## rhombohedral KCuF6 (space group #148)
MS1 results
volume: 14.3 Å³/atom

## AlB2-type CrB2 (space group P6/mmm)
r2SCAN+SOC results
net magnetic moment: 0.67 μB/atom

## trigonal SnSeS (space group #156)
r2SCAN+D3(BJ) results
formation energy: -0.50 eV/atom

## cubic Co7Cu (space group #225)
DFT-r2SCAN results
formation energy: 0.05 eV/atom

## L10 CoPt (space group #123), (001)-plane biaxial strain: -0.75%
DFT-r2SCAN results
remark: doubtful
energy relative to the unstrained cell: 1.953 meV/atom

## orthorhombic Mg2MnSe3 (space group #44), under an applied pressure of 4 GPa
MS2 results
mean electron effective mass: 0.95 m_e

## orthorhombic TiTaCo2Al4 (space group #25), (010)-plane biaxial strain: +1.5%
DFT-r2SCAN results
density of states within about 0.2 eV of the Fermi level: 0.404 states/eV per atom
energy relative to the unstrained cell: 5.413 meV/atom
mean in-plane stress, positive in tension: 3.978 GPa

## rhombohedral PbHg2ZnTe4 (space group #160)
DFT-PBEsol results
volume: 35.3 Å³/atom

## tetragonal RuCoCuAl (space group #99)
DFT-r2SCAN results
density of states within about 0.2 eV of the Fermi level: 0.728 states/eV per atom
mean Fermi velocity: 3.255 10⁵ m/s
spin polarisation near the Fermi level: -63.54 %
shear modulus (Hill average): 81.90 GPa
Young's modulus (Hill average): 215.6 GPa
elastic constant C11: 238.4 GPa

## CsPbCoH6 (space group Cm)
optB86b-vdW results
remark: doubtful
mean electron effective mass: 0.96 m_e

## tetragonal ordered Mg0.25Hg0.75Te (space group #115)
PET-OMat-S (machine-learned potential) results
shear modulus (Hill average): 13.85 GPa
Young's modulus (Hill average): 36.43 GPa
elastic constant C11: 56.47 GPa
elastic constant C12: 15.47 GPa
elastic constant C13: 27.12 GPa
elastic constant C33: 42.84 GPa

## tetragonal Y2Zn2In (space group #127), using the Y2Au2In cell parameters
DFT-PBEsol results
density of states within about 0.2 eV of the Fermi level: 0.739 states/eV per atom